Computed values

orthorhombic KHS (Pmc2_1, #26) was studied in PBEsol, where its lattice constant a equals 8.440 Å, its lattice constant b equals 4.632 Å and its lattice constant c equals 9.252 Å.
Sc substituting for Ti (site 1 of 2) in Ti (C2/m) (1 in 36) was studied in r2SCAN, where its lattice constant a equals 5.086 Å, its lattice constant b equals 2.939 Å, its lattice constant c equals 7.234 Å, its mean distance from the doped site to its 12 nearest neighbours equals 2.965 Å and its change in volume per atom equals 0.928 %.
Within r2SCAN, orthorhombic V2WSi6 (C222, #21) is found to have a lattice constant a of 4.580 Å, a lattice constant b of 7.906 Å, a lattice constant c of 6.367 Å, a density of 6.542 g/cm³, a mean distance to the nearest neighbour of 2.475 Å and a shortest distance between two atoms of 2.441 Å.
Within r2SCAN, a Co(Rh) center in orthorhombic Li3RhH4 (Cmcm, #63) (1 in 8) is found to have a lattice constant a of 3.725 Å, a lattice constant b of 8.869 Å, a lattice constant c of 8.763 Å, a mean distance from the doped site to its 4 nearest neighbours of 1.555 Å and a change in volume per atom of -1.178 %.
A W(Hf) center in rhombohedral HfTa2NbC4 (R3m, #160) (1 in 4) was studied in r2SCAN, where its lattice constant a equals 3.175 Å, its lattice constant c equals 31.12 Å, its mean distance from the doped site to its 6 nearest neighbours equals 2.236 Å and its change in volume per atom equals -1.146 %.
Within r2SCAN, Mg2SeTe (P3m1) is found to have a lattice constant a of 4.391 Å, a lattice constant c of 7.136 Å, a density of 3.556 g/cm³, a mean distance to the nearest neighbour of 2.631 Å and a mean distance from Se to its 4 nearest neighbours of 2.618 Å.
A Se(Cl) center in rhombohedral K3YCl6 (R-3, #148) (1 in 24) was studied in HSE06, where its lattice constant a equals 7.878 Å, its lattice constant c equals 18.90 Å, its mean distance from the doped site to its nearest neighbour equals 2.834 Å and its change in volume per atom equals 1.047 %.
tetragonal MgWRh6 (P4/mmm, #123) was studied in r2SCAN, where its lattice constant a equals 5.444 Å and its lattice constant c equals 3.809 Å.
A Fe(Ta) center (site 2 of 2) in triclinic BiTaO4 (25% Fe) was studied in HSE06, where its lattice constant a equals 5.434 Å, its lattice constant b equals 7.636 Å, its lattice constant c equals 7.690 Å, its mean distance from the doped site to its 6 nearest neighbours equals 2.068 Å and its change in volume per atom equals -4.707 %.
Within r2SCAN, a Co(Pt) center (8-fold site) in trigonal Pt2AuZn7 (P3m1, #156) (1 in 6) is found to have a lattice constant a of 4.265 Å, a lattice constant c of 10.18 Å, a mean distance from the doped site to its 8 nearest neighbours of 2.446 Å and a change in volume per atom of -1.324 %.
Within r2SCAN, cubic FeNbF6 (Fm-3m, #225) is found to have a lattice constant a of 7.994 Å.
Within r2SCAN, β-CuCNS (P6_3mc, #186) is found to have a lattice constant a of 3.784 Å and a lattice constant c of 10.92 Å. Experiment gives it a = 3.856, c = 10.97 Å (β, 2H, single crystal, X-ray diffraction).